First-principles data

formula & space group & theory & remark & result \\
\hline
N₂O₂Pt & #166 & DFT (LDA) & doubtful: it relaxed to a cell whose proportions differ from the given one's by over 8% & VRH shear modulus G 21.56 GPa; E_Hill 57.76 GPa; elastic constant C11 233.6 GPa; elastic constant C12 70.89 GPa; elastic constant C13 23.66 GPa; elastic constant C33 39.06 GPa \\
CaZr2Ir2 & I4/mmm & PET-OMAD-S (machine-learned potential) & - & VRH shear modulus G 34.64 GPa; E_Hill 95.01 GPa; elastic constant C11 159.5 GPa; elastic constant C12 110.2 GPa; elastic constant C13 93.86 GPa; elastic constant C33 194.6 GPa \\
Ba₂HfMnO₆ & #225 & DFT-PBEsol & not the ground state & VRH shear modulus G 111.9 GPa; E_Hill 277.2 GPa; elastic constant C11 331.3 GPa; elastic constant C12 99.55 GPa; elastic constant C44 109.3 GPa; largest local spin magnetic moment μ_spin 2.479 μB \\
Au₃PtSr₂ & #166 & MACE-MPA-0 (machine-learned potential) & - & VRH shear modulus G 20.51 GPa; E_Hill 55.63 GPa; elastic constant C11 83.42 GPa; elastic constant C12 49.50 GPa; elastic constant C13 50.46 GPa; elastic constant C33 119.5 GPa \\